Task: estimate the r2SCAN meta-GGA result for CaPt2Sb2 (space group P21/m).
Answer: states at Fermi level with spin-orbit coupling 0.37 per eV per atom

Task: estimate the r2SCAN+rVV10 result for Pb$_{2}$Te$_{3}$ (space group C2/c, No. 15).
Answer: shear modulus 13.8 GPa, Young's modulus 36.1 GPa, Poisson ratio 0.31, density 7.78 g/cm³, hydrostatic bulk modulus 30.2 GPa and universal anisotropy index 2.1

Q: What does r2SCAN meta-GGA give for SrTmNpO$_{6}$ (space group P$\bar{3}$1c, No. 163)?
A: The hole mass (in the ab plane) is 6.4 m_e and the hole mass (along c) is 3.4 m_e.

Q: What does r2SCAN meta-GGA give for titanium nitride (space group R3m, No. 160)?
A: The shear modulus is 196 GPa, the Young's modulus is 480 GPa, the Poisson ratio is 0.22, the density is 5.35 g/cm³, the hydrostatic bulk modulus is 288 GPa and the universal anisotropy index is 0.17.
When TiN (Fm-3m) is measured, the shear modulus is 210 GPa (polycrystal, 298 K), the Young's modulus is 350 GPa, the Poisson's ratio is 0.25 and the bulk modulus is 270 GPa (polycrystal, 298 K). When TiN (cubic, Fm-3m) is measured, the density is 5.44 g/cm³ (theoretical density).

Q: What does r2SCAN meta-GGA give for ordered YCu$_{2}$Ge$_{0.5}$Si$_{1.5}$ (space group P$\bar{4}$m2, No. 115)?
A: The resistivity times mean free path along worst axis is 16.5 ×10⁻¹⁶ Ω m².

Task: estimate the r2SCAN meta-GGA result for Fe$_{2}$B$_{3}$ (space group P6$_{3}$/mmc, No. 194).
Answer: mean Bader basin volume (Fe) 9.1 Å³ and mean Bader basin volume (B) 6.8 Å³

Q: What does r2SCAN meta-GGA give for BaPdF4 (space group I4/mcm)?
A: The elastic constant (C11) is 70.9 GPa, the elastic constant (C12) is 59.6 GPa, the elastic constant (C13) is 51.7 GPa, the elastic constant (C33) is 87.5 GPa, the elastic constant (C44) is 15.5 GPa and the elastic constant (C66) is 24.0 GPa.

Q: What does r2SCAN meta-GGA give for Cr$_{6}$Ni$_{16}$Si$_{7}$ G phase?
A: The bulk modulus is 187 GPa.